Computed values

Pb3O4 (P42/mbc), Ag substituting for Pb (3-fold site), 1 in 12 / N12 / net μ_spin per cell: 1 μB / maximum local spin moment: 0.341 μB
θ-Al2O3, P-on-O substitution (site 1 of 3), 1 in 36 / LDA / net μ_spin per cell: 1 μB / maximum local spin moment: 0.684 μB
tetragonal WMoO6 (P4mm, tetragonal), neutral F at an interstitial site, 32-atom cell / r2SCAN / net μ_spin per cell: 0.999 μB / maximum local spin moment: 0.658 μB
triclinic TiCuO3 (P-1, triclinic), neutral Ti-on-Cu antisite, 30-atom cell / PBEsol+U / net μ_spin per cell: 1 μB / maximum local spin moment: 0.730 μB
tetragonal SnCdCu2Te4 (I-42m, tetragonal), Mn-on-Cu substitution, 10% Mn / B1WC / net μ_spin per cell: 4.002 μB / maximum local spin moment: 4.345 μB
BaHBr2 (P2/m), Eu substituting for Ba (10-fold site), 1 in 8 / PBEsol / net μ_spin per cell: 7 μB / maximum local spin moment: 6.947 μB
orthorhombic CuBa2F6 (Cmce, orthorhombic), neutral F-site vacancy (5-fold site), 36-atom cell / r2SCAN0 / net μ_spin per cell: 3 μB / maximum local spin moment: 0.850 μB
orthorhombic Al2PdFe2B2 (Cmmm, orthorhombic), neutral B-site vacancy, 35-atom cell / MGGAC (remark: doubtful) / net μ_spin per cell: 13.95 μB
Ga2S3, Zn-on-Ga substitution (6-fold site) in a sheet, 1 in 16 / r2SCAN (remark: doubtful) / net μ_spin per cell: 0.334 μB / maximum local spin moment: 0.062 μB
tetragonal SnLi2F6 (P4_2/mnm, tetragonal), neutral F-site vacancy (site 1 of 2), 36-atom cell / r2SCAN / net μ_spin per cell: 1 μB / maximum local spin moment: 0.381 μB
CeCu2In (Fm-3m), neutral In vacancy, 32-atom cell / r2SCAN (remark: doubtful) / net μ_spin per cell: 7.11 μB
cubic CoAgRb2Cl6 (Fm-3m, cubic), O-on-Cl substitution, 1 in 24 / PBEsol / net μ_spin per cell: 3 μB / maximum local spin moment: 1.831 μB
rhombohedral SnB2TiO6 (R-3, rhombohedral), vanadium-on-Ti substitution, 1 in 4 / TM / net μ_spin per cell: 1 μB / maximum local spin moment: 1.042 μB
trigonal Ga5InAs4Sb2 (P3m1, trigonal), neutral As-on-Ga antisite (site 2 of 5), 36-atom cell / LDA (remark: doubtful) / net μ_spin per cell: 0.104 μB / maximum local spin moment: 0.035 μB
KP2BiSe6 (P21), neutral Bi-on-Se antisite (site 5 of 6), 40-atom cell / r2SCAN / net μ_spin per cell: 1 μB / maximum local spin moment: 0.284 μB
trigonal In4Cu2AuNi5 (P3m1, trigonal), Co-on-Cu substitution (next to 3 Au, 5 In and 6 Ni), 1 in 6 / PBEsol (remark: doubtful) / net μ_spin per cell: 1.507 μB
PtAcI, neutral Ac-site vacancy in a sheet, 24-atom cell / PBEsol (remark: doubtful) / net μ_spin per cell: 0.328 μB / maximum local spin moment: 0.040 μB
tetragonal BaH5O3Cl (P4/nmm, tetragonal), Y-on-Ba substitution, 1 in 4 / rVV10 (remark: doubtful) / net μ_spin per cell: 0.374 μB / maximum local spin moment: 0.146 μB
trigonal Zn8SeTe7 (P3m1, trigonal), neutral H at an interstitial site, 48-atom cell / r2SCAN (remark: doubtful: the moment doesn't fit the electron count, so bands are partly filled on this k-mesh) / net μ_spin per cell: 0.646 μB / maximum local spin moment: 0.184 μB
orthorhombic Ba3SiO (Imma, orthorhombic), neutral O-site vacancy, 30-atom cell / PBEsol (remark: doubtful: the moment doesn't fit the electron count, so bands are partly filled on this k-mesh) / net μ_spin per cell: 0.889 μB / maximum local spin moment: 0.026 μB
NaLiBa2H6 (P4/mmm), neutral Ba-on-Li antisite, 40-atom cell / r2SCAN / net μ_spin per cell: 1 μB / maximum local spin moment: 0.064 μB
Ag3Cu3P2S8 (P1), Pb substituting for Ag (site 3 of 3), 1 in 6 / PBEsol / net μ_spin per cell: 1 μB / maximum local spin moment: 0.167 μB
CoCu2Al2 (R3m), Si substituting for Al (next to 9 Al and 3 Co), 1 in 14 / N12 (remark: doubtful) / net μ_spin per cell: 4.741 μB
rhombohedral TeO3 (R-3c, rhombohedral), In-on-Te substitution, 1 in 8 / PBEsol / net μ_spin per cell: 3 μB / maximum local spin moment: 0.281 μB